Simulation summary

When a-(HfO2)0.953(La2O3)0.047 is calculated with r²SCAN+rVV10 (remark: a learned potential made the glass), the dens. is 9.169 g/cm^3, the Young's modulus E is 146 GPa, the average cation CN is 6.53, the average distance between bonded atoms is 2.150 angstrom and the formation energy per atom is -3.75 eV per atom.

We ran r²SCAN+rVV10 on amorphous 34.2La2O3·30.9TiO2·28.2ZrO2·6.7SrO (remark: a learned potential made the glass) and found that its dens. is 5.593 g/cm^3, its Young's modulus E is 96.7 GPa, its average cation CN is 6.53, its average distance between bonded atoms is 2.322 angstrom and its formation energy per atom is -3.65 eV per atom.

We ran r²SCAN+D3 on amorphous Ge18Si9Te59.9Se13.1 (remark: a learned potential made the glass) and found that its formation energy per atom is -0.0176 eV per atom.

When amorphous Ga17Ge16Se67 is calculated with r²SCAN+rVV10 (remark: a learned potential made the glass), the dens. is 4.380 g/cm^3, the Young's modulus E is 21.9 GPa, the mean coordination number (MCN) is 2.81, the average distance between bonded atoms is 2.403 angstrom and the formation energy per atom is -0.337 eV per atom.

We ran DFT-r2SCAN on amorphous Zn64Sn31In5 oxide (remark: a learned potential made the glass) and found that its DC dielectric constant is 14.4.

When amorphous Ge22Te62Se16 is calculated with r²SCAN with HSE06's shift (remark: a learned potential made the glass; this method failed a lab check: Tauc gap, between like materials), the computed Tauc gap is 0.605 eV.

When a-Si12Te88 is calculated with r²SCAN+rVV10 (remark: a learned potential made the glass), the dens. is 5.255 g/cm^3, the Young's modulus E is 17.9 GPa, the mean coordination number (MCN) is 2.42, the average distance between bonded atoms is 2.719 angstrom and the formation energy per atom is 0.0870 eV per atom.

We ran DFT-r2SCAN on a-Si17As6Te20Se57 (remark: a learned potential made the glass) and found that its DC dielectric constant is 10.3.